With r²SCAN+rVV10, we obtain for the band of the antisymmetric deformation of CH3 bonded to C (the higher in wavenumber of 2 such; 3 modes per cell) at the reacting site after the step AlMe2(OiPr) → AlMe(OiPr)* + Me* on uncovered (0001) face of ruthenium (cell covering 1.0 square nanometres) (remark: such values missed their lab check in r2SCAN+rVV10; the product may have lower forms) a min. harmonic freq. in the band of 1454 cm^-1 and a harmonic wave number of the uppermost mode in the band of 1484 cm^-1. With PBEsol on r²SCAN geometries, we obtain for boron in place of an tungsten atom in amorphous W$_2$C (mean value over the sites sampled) (remark: not checked against measurements; a learned potential made the glass; some hops differ from the host atom's; only 1 site gave a value; sites were chosen for an easy hop of the host's atom) an impurity–vacancy binding energy with a neighboring V_W (positive values mean attraction) of -1.29 eV and a Q − Q$_{self}$ for the vacancy hop, with W as the self-diffusing atom (barrier difference less binding) of 1.70 eV.